Simulation summary

[ωB97M-V/SMD//B3LYP-D4] transition state in the aqueous cleavage of the Ge-H bond of GeH(GeH3)2-H (a cluster model of germanium) by HF with HCl, 3 further explicit waters, etchant at 1 mol/L, its parts already together, direct path with no adduct; at this point: Ge-F forms, Ge-H breaks and 3 H transfers: Ge-H Wiberg bond order (bond to the leaving group) = 0.40, intrinsic atomic orbital charge on the central Ge = 0.36 e, intrinsic atomic orbital charge on the leaving H = -0.12 e, Ge-F Wiberg bond order (forming bond) = 0.18
[ωB97M-V/SMD//B3LYP-D4] intermediate in the aqueous cleavage of the Ge-H bond of GeH(SiH3)(OH)-H (a cluster model of SiGe) by HF2⁻, 3 further explicit waters, etchant at 1 mol/L, associative path; at this point: adduct: Ge-H Wiberg bond order (bond to the leaving group) = 0.94, intrinsic atomic orbital charge on the central Ge = 0.66 e, intrinsic atomic orbital charge on the leaving H = -0.10 e, Ge-F Wiberg bond order (new bond) = 0.25
[ωB97M-V/SMD//B3LYP-D4] GeH(SiH₃)₂–H in an aqueous environment, before any attack on the bond shown by the dash: Ge-H Wiberg bond order (bond to the leaving group) = 0.97, intrinsic atomic orbital charge on the central Ge = 0.05 e, intrinsic atomic orbital charge on the leaving H = -0.07 e, HOMO energy = -9.633 eV, LUMO energy (may be a diffuse state) = 1.108 eV
[ωB97M-V/SMD//B3LYP-D4] second transition state in the aqueous oxidation of the Ge-H bond of Ge(GeH3)F2-H (a cluster model of germanium) by H2O2, 3 further explicit waters, etchant at 1 mol/L, multistep oxidation; at this point: H-O forms, Ge-H breaks and O-O breaks (remark: probably too high, as this functional overestimates saddles with a long O-O bond): Ge-H Wiberg bond order (bond to the leaving group) = 0.64, intrinsic atomic orbital charge on the central Ge = 1.20 e, intrinsic atomic orbital charge on the leaving H = -0.03 e
[ωB97M-V/SMD//B3LYP-D4] transition state in the aqueous cleavage of the Ge-H bond of GeH3-H by F⁻, 3 further explicit waters, etchant at 1 mol/L, direct path with no adduct; at this point: Ge-F forms, Ge-H breaks and H transfer: Ge-H Wiberg bond order (bond to the leaving group) = 0.23, intrinsic atomic orbital charge on the central Ge = 0.77 e, intrinsic atomic orbital charge on the leaving H = -0.24 e, Ge-F Wiberg bond order (forming bond) = 0.46
[ωB97M-V/SMD//B3LYP-D4] intermediate in the aqueous oxidation of the Ge-H bond of GeH(SiH3)F-H (a cluster model of SiGe) by peracetic acid, 3 further explicit waters, etchant at 1 mol/L, multistep oxidation; at this point: adduct: Ge-H Wiberg bond order (bond to the leaving group) = 0.94, intrinsic atomic orbital charge on the central Ge = 0.68 e, intrinsic atomic orbital charge on the leaving H = -0.10 e, Ge-O Wiberg bond order (new bond) = 0.22
[ωB97M-V/SMD//B3LYP-D4] the second transition state in the aqueous cleavage of the Ge-H bond of Ge(SiH3)2F-H (a cluster model of SiGe) by F⁻, 3 further explicit waters, etchant at 1 mol/L, associative path; at this point: Ge-F forms, Ge-H breaks and 2 H transfers: Ge-H Wiberg bond order (bond to the leaving group) = 0.29, intrinsic atomic orbital charge on the central Ge = 0.79 e, intrinsic atomic orbital charge on the leaving H = -0.26 e
[ωB97M-V/SMD//B3LYP-D4] third transition state in the aqueous cleavage of the Ge-H bond of Ge(SiH3)F2-H (a cluster model of SiGe) by HF2⁻, 3 further explicit waters, etchant at 1 mol/L, associative path; at this point: Ge-H breaks and H transfer: Ge-H Wiberg bond order (bond to the leaving group) = 0.36, intrinsic atomic orbital charge on the central Ge = 1.36 e, intrinsic atomic orbital charge on the leaving H = -0.23 e
[ωB97M-V/SMD//B3LYP-D4] transition state in the aqueous oxidation of the Ge-H bond of GeH(GeH3)2-H (a cluster model of germanium) by HO2⁻, 6 further explicit waters, etchant at 1 mol/L, one-step oxidation; at this point: Ge-O forms, H-O forms, Ge-H breaks and O-O breaks (remark: probably too high, as this functional overestimates saddles with a long O-O bond): Ge-H Wiberg bond order (bond to the leaving group) = 0.62, intrinsic atomic orbital charge on the central Ge = 0.18 e, intrinsic atomic orbital charge on the leaving H = 0.06 e, Ge-O Wiberg bond order (forming bond) = 0.16
[ωB97M-V/SMD//B3LYP-D4] transition state in the aqueous cleavage of the Ge-H bond of GeH(GeH3)2-H (a cluster model of germanium) by HF2⁻, 4 further explicit waters, etchant at 1 mol/L, direct path with no adduct; at this point: Ge-F forms, Ge-H breaks and H transfer: Ge-H Wiberg bond order (bond to the leaving group) = 0.34, intrinsic atomic orbital charge on the central Ge = 0.43 e, intrinsic atomic orbital charge on the leaving H = -0.23 e, Ge-F Wiberg bond order (forming bond) = 0.33
[ωB97M-V/SMD//B3LYP-D4] transition state in the aqueous oxidation of the Ge-H bond of Ge(GeH3)3-H (a cluster model of germanium) by H2O2, 3 further explicit waters, etchant at 1 mol/L, one-step oxidation; at this point: Ge-O forms, H-O forms, Ge-H breaks, O-O breaks and 4 H transfers (remark: probably too high, as this functional overestimates saddles with a long O-O bond): Ge-H Wiberg bond order (bond to the leaving group) = 0.63, intrinsic atomic orbital charge on the central Ge = 0.06 e, intrinsic atomic orbital charge on the leaving H = 0.05 e, Ge-O Wiberg bond order (forming bond) = 0.12
[ωB97M-V/SMD//B3LYP-D4] intermediate in the aqueous cleavage of the Ge-H bond of Ge(GeH3)(OH)2-H (a cluster model of germanium) by HF, 3 further explicit waters, etchant at 1 mol/L, associative path; at this point: adduct: Ge-H Wiberg bond order (bond to the leaving group) = 0.90, intrinsic atomic orbital charge on the central Ge = 1.04 e, intrinsic atomic orbital charge on the leaving H = -0.12 e, Ge-F Wiberg bond order (new bond) = 0.30
[ωB97M-V/SMD//B3LYP-D4] intermediate in the aqueous oxidation of the Ge-H bond of Ge(GeH3)2F-H (a cluster model of germanium) by H2O2, 3 further explicit waters, etchant at 1 mol/L, multistep oxidation; at this point: adduct: Ge-H Wiberg bond order (bond to the leaving group) = 0.92, intrinsic atomic orbital charge on the central Ge = 0.58 e, intrinsic atomic orbital charge on the leaving H = -0.10 e, Ge-O Wiberg bond order (new bond) = 0.46
[ωB97M-V/SMD//B3LYP-D4] transition state in the aqueous cleavage of the Ge-H bond of GeH(GeH3)2-H (a cluster model of germanium) by acid hydrolysis with H3O⁺, 3 further explicit waters, etchant at 1 mol/L, direct path with no adduct; at this point: Ge-O forms, Ge-H breaks and 2 H transfers: Ge-H Wiberg bond order (bond to the leaving group) = 0.40, intrinsic atomic orbital charge on the central Ge = 0.34 e, intrinsic atomic orbital charge on the leaving H = -0.13 e, Ge-O Wiberg bond order (forming bond) = 0.21
[ωB97M-V/SMD//B3LYP-D4] second transition state in the aqueous cleavage of the Ge-H bond of GeH(SiH3)F-H (a cluster model of SiGe) by water, 3 further explicit waters, in pure water, associative path; at this point: Ge-H breaks and 4 H transfers: Ge-H Wiberg bond order (bond to the leaving group) = 0.43, intrinsic atomic orbital charge on the central Ge = 0.90 e, intrinsic atomic orbital charge on the leaving H = -0.28 e
[ωB97M-V/SMD//B3LYP-D4] second transition state in the aqueous oxidation of the Ge-H bond of Ge(GeH3)2F-H (a cluster model of germanium) by HO2⁻, 3 further explicit waters, etchant at 1 mol/L, multistep oxidation; at this point: H-O forms, Ge-H breaks, O-O breaks and H transfer (remark: probably too high, as this functional overestimates saddles with a long O-O bond): Ge-H Wiberg bond order (bond to the leaving group) = 0.55, intrinsic atomic orbital charge on the central Ge = 0.77 e, intrinsic atomic orbital charge on the leaving H = -0.10 e
[ωB97M-V/SMD//B3LYP-D4] transition state in the aqueous cleavage of the Ge-H bond of GeH(GeH3)2-H (a cluster model of germanium) by HF, 1 further explicit water, etchant at 1 mol/L, direct path with no adduct; at this point: Ge-F forms, Ge-H breaks and H transfer: Ge-H Wiberg bond order (bond to the leaving group) = 0.16, intrinsic atomic orbital charge on the central Ge = 0.44 e, intrinsic atomic orbital charge on the leaving H = -0.09 e
[ωB97M-V/SMD//B3LYP-D4] transition state in the aqueous cleavage of the Ge-H bond of GeH(GeH3)2-H (a cluster model of germanium) by water (helped by HF), 3 further explicit waters, etchant at 1 mol/L, direct path with no adduct; at this point: Ge-O forms, Ge-H breaks and H transfer: Ge-H Wiberg bond order (bond to the leaving group) = 0.27, intrinsic atomic orbital charge on the central Ge = 0.39 e, intrinsic atomic orbital charge on the leaving H = -0.17 e, Ge-O Wiberg bond order (forming bond) = 0.33
[ωB97M-V/SMD//B3LYP-D4] the transition state in the aqueous cleavage of the Ge-H bond of GeH2(GeH3)-H (a cluster model of germanium) by HF2⁻, 3 further explicit waters, etchant at 1 mol/L, direct path with no adduct; at this point: Ge-F forms, Ge-H breaks and H transfer: Ge-H Wiberg bond order (bond to the leaving group) = 0.33, intrinsic atomic orbital charge on the central Ge = 0.58 e, intrinsic atomic orbital charge on the leaving H = -0.25 e, Ge-F Wiberg bond order (forming bond) = 0.37
[ωB97M-V/SMD//B3LYP-D4] second transition state in the aqueous cleavage of the Ge-H bond of GeH(GeH3)F-H (a cluster model of germanium) by HF, 3 further explicit waters, etchant at 1 mol/L, associative path; at this point: Ge-H breaks and H transfer: Ge-H Wiberg bond order (bond to the leaving group) = 0.39, intrinsic atomic orbital charge on the central Ge = 0.99 e, intrinsic atomic orbital charge on the leaving H = -0.25 e
[ωB97M-V/SMD//B3LYP-D4] the second transition state in the aqueous oxidation of the Ge-H bond of Ge(GeH3)2F-H (a cluster model of germanium) by peracetic acid, 3 further explicit waters, etchant at 1 mol/L, multistep oxidation; at this point: Ge-O forms, H-O forms, Ge-H breaks, Ge-O breaks and O-O breaks (remark: probably too high, as this functional overestimates saddles with a long O-O bond): Ge-H Wiberg bond order (bond to the leaving group) = 0.67, intrinsic atomic orbital charge on the central Ge = 0.63 e, intrinsic atomic orbital charge on the leaving H = 0.00 e, Ge-O Wiberg bond order (forming bond) = 0.10
[ωB97M-V/SMD//B3LYP-D4] second transition state in the aqueous cleavage of the Ge-H bond of Ge(SiH3)(OH)2-H (a cluster model of SiGe) by OH⁻, 3 further explicit waters, etchant at 1 mol/L, associative path; at this point: Ge-H breaks: Ge-H Wiberg bond order (bond to the leaving group) = 0.11, intrinsic atomic orbital charge on the central Ge = 1.28 e, intrinsic atomic orbital charge on the leaving H = -0.49 e
[ωB97M-V/SMD//B3LYP-D4] the third transition state in the aqueous cleavage of the Ge-H bond of Ge(GeH3)F2-H (a cluster model of germanium) by F⁻, 3 further explicit waters, etchant at 1 mol/L, associative path; at this point: Ge-H breaks and 3 H transfers: Ge-H Wiberg bond order (bond to the leaving group) = 0.42, intrinsic atomic orbital charge on the central Ge = 1.35 e, intrinsic atomic orbital charge on the leaving H = -0.24 e
[ωB97M-V/SMD//B3LYP-D4] first intermediate in the aqueous cleavage of the Ge-H bond of GeH(GeH3)(OH)-H (a cluster model of germanium) by OH⁻, 3 further explicit waters, etchant at 1 mol/L, associative path; at this point: adduct: Ge-H Wiberg bond order (bond to the leaving group) = 0.92, intrinsic atomic orbital charge on the central Ge = 0.69 e, intrinsic atomic orbital charge on the leaving H = -0.12 e